| Compound | Space group | Theory | Remark | Result |
|---|---|---|---|---|
| Rb3CO3F | P63/m | DFT (PBEsol) | - | elastic stiffness coefficient c11 53.56 GPa; elastic stiffness coefficient c12 16.84 GPa; elastic stiffness coefficient c13 12.07 GPa; elastic stiffness coefficient c33 27.69 GPa; elastic stiffness coefficient c44 -0.58 GPa; Γ-point frequency of the computational cell's topmost phonon branch 1387 cm-1 |
| Mo2Ta2GeSi | P4mm, tetragonal | SevenNet-0 (machine-learned potential) | doubtful: the cell is unstable against strain in DFT | elastic stiffness coefficient c11 233.9 GPa; elastic stiffness coefficient c12 236.0 GPa; elastic stiffness coefficient c13 196.8 GPa; elastic stiffness coefficient c33 399.2 GPa; elastic stiffness coefficient c44 43.22 GPa |
| Mo2CuAl | I4/mmm | DFT (PBEsol) | doubtful: the cell is unstable against strain in DFT | elastic stiffness coefficient c11 234.5 GPa; elastic stiffness coefficient c12 274.1 GPa; elastic stiffness coefficient c13 133.8 GPa; elastic stiffness coefficient c33 298.8 GPa; elastic stiffness coefficient c44 110.9 GPa |
| HgPb5S6 | P-3m1, trigonal | DFT (PBEsol) | doubtful: the cell is unstable against strain in DFT | elastic stiffness coefficient c11 37.66 GPa; elastic stiffness coefficient c12 103.3 GPa; elastic stiffness coefficient c13 49.75 GPa; elastic stiffness coefficient c33 86.70 GPa; elastic stiffness coefficient c44 -47.54 GPa |
| GaMg3La4 | R-3m, rhombohedral | PET-OMAD-S (machine-learned potential) | - | elastic stiffness coefficient c11 67.56 GPa; elastic stiffness coefficient c12 33.67 GPa; elastic stiffness coefficient c13 16.66 GPa; elastic stiffness coefficient c33 84.13 GPa; elastic stiffness coefficient c44 6.86 GPa |
| AgCuZr6 | Pm-3, cubic | EAM (force field) | - | elastic stiffness coefficient c11 185.3 GPa; elastic stiffness coefficient c12 45.83 GPa; elastic stiffness coefficient c44 -52.76 GPa |
| Zn3C | R-3m | PET-OMat-S (machine-learned potential) | - | elastic stiffness coefficient c11 94.97 GPa; elastic stiffness coefficient c12 32.35 GPa; elastic stiffness coefficient c13 32.98 GPa; elastic stiffness coefficient c33 73.07 GPa; elastic stiffness coefficient c44 -2.32 GPa |
| IrZnNaH6 | F-43m, cubic | MACE-MPA-0 (machine-learned potential) | - | elastic stiffness coefficient c11 96.36 GPa; elastic stiffness coefficient c12 49.57 GPa; elastic stiffness coefficient c44 -1.63 GPa |
| HgHfSe2 | R-3m, rhombohedral | PET-OMAD-S (machine-learned potential) | - | elastic stiffness coefficient c11 62.48 GPa; elastic stiffness coefficient c12 10.55 GPa; elastic stiffness coefficient c13 1.91 GPa; elastic stiffness coefficient c33 29.15 GPa; elastic stiffness coefficient c44 -0.14 GPa |
| Na2SnSTe2 | P3m1 | HSE06 hybrid DFT | - | elastic stiffness coefficient c11 32.83 GPa; elastic stiffness coefficient c12 38.47 GPa; elastic stiffness coefficient c13 18.19 GPa; elastic stiffness coefficient c33 52.08 GPa; elastic stiffness coefficient c44 15.74 GPa |
| IrY2Si2 | P4/mbm, tetragonal | DFT (PBEsol) | doubtful: the cell is unstable against strain in DFT | elastic stiffness coefficient c11 -222.1 GPa; elastic stiffness coefficient c12 554.6 GPa; elastic stiffness coefficient c13 82.42 GPa; elastic stiffness coefficient c33 222.0 GPa; elastic stiffness coefficient c44 89.53 GPa |
| YAg | P63/mmc | MACE-MPA-0 (machine-learned potential) | - | elastic stiffness coefficient c11 48.02 GPa; elastic stiffness coefficient c12 53.38 GPa; elastic stiffness coefficient c13 50.06 GPa; elastic stiffness coefficient c33 74.62 GPa; elastic stiffness coefficient c44 38.75 GPa |
| CdTlAs3O6 | R3 | SevenNet-0 (machine-learned potential) | - | elastic stiffness coefficient c11 13.07 GPa; elastic stiffness coefficient c12 13.38 GPa; elastic stiffness coefficient c13 6.41 GPa; elastic stiffness coefficient c33 35.97 GPa; elastic stiffness coefficient c44 -0.87 GPa |
| YCuTe2 | I-42d, tetragonal | PET-MAD-S 1.6 (machine-learned potential) | - | elastic stiffness coefficient c11 52.32 GPa; elastic stiffness coefficient c12 42.55 GPa; elastic stiffness coefficient c13 43.51 GPa; elastic stiffness coefficient c33 42.60 GPa; elastic stiffness coefficient c44 7.67 GPa |
| NiPdTiSi | F-43m, cubic | DFT (PBEsol) | doubtful: the cell is unstable against strain in DFT | elastic stiffness coefficient c11 172.9 GPa; elastic stiffness coefficient c12 209.4 GPa; elastic stiffness coefficient c44 5.65 GPa |
| NiMgS2 | P-4m2 | rVV10 | doubtful: the cell is unstable against strain in DFT | elastic stiffness coefficient c11 61.75 GPa; elastic stiffness coefficient c12 79.90 GPa; elastic stiffness coefficient c13 14.42 GPa; elastic stiffness coefficient c33 25.36 GPa; elastic stiffness coefficient c44 5.34 GPa |
| Au3Ge | Pm-3m, cubic | PET-OMAD-S (machine-learned potential) | - | elastic stiffness coefficient c11 106.9 GPa; elastic stiffness coefficient c12 113.5 GPa; elastic stiffness coefficient c44 -14.06 GPa |
| Al3InNSb3 | R3m, rhombohedral | DFT (PBEsol) | doubtful: the cell is unstable against strain in DFT | elastic stiffness coefficient c11 61.44 GPa; elastic stiffness coefficient c12 88.89 GPa; elastic stiffness coefficient c13 50.10 GPa; elastic stiffness coefficient c33 74.78 GPa; elastic stiffness coefficient c44 15.82 GPa |
| GaYN2 | I-42d, tetragonal | DFT (PBEsol) | doubtful: the cell is unstable against strain in DFT | elastic stiffness coefficient c11 364.9 GPa; elastic stiffness coefficient c12 114.7 GPa; elastic stiffness coefficient c13 105.7 GPa; elastic stiffness coefficient c33 105.1 GPa; elastic stiffness coefficient c44 62.60 GPa |
| SnCd3Te4 | I-42m, tetragonal | DFT (PBEsol) | doubtful: the cell is unstable against strain in DFT | elastic stiffness coefficient c11 43.15 GPa; elastic stiffness coefficient c12 34.05 GPa; elastic stiffness coefficient c13 33.51 GPa; elastic stiffness coefficient c33 43.92 GPa; elastic stiffness coefficient c44 -7.82 GPa |
| Ga2ZnPt3 | P4/mmm, tetragonal | MACE-MPA-0 (machine-learned potential) | - | elastic stiffness coefficient c11 161.8 GPa; elastic stiffness coefficient c12 200.1 GPa; elastic stiffness coefficient c13 147.2 GPa; elastic stiffness coefficient c33 292.4 GPa; elastic stiffness coefficient c44 35.89 GPa |